{"compound": "orthorhombic Hf2Zr5MoC4N4", "space_group": "Fmm2", "system": "near configuration", "method": "r2SCAN+SOC", "remark": "doubtful: it includes the strain energy of another functional's geometry", "interaction energy of the pair (negative for attraction) [eV]": 0.531}
{"compound": "Ti2MoGe2Si4", "space_group": "C222", "system": "(001) surface, 6.5 Å film", "method": "DFT (PBEsol)", "surface energy [J/m2]": 2.20}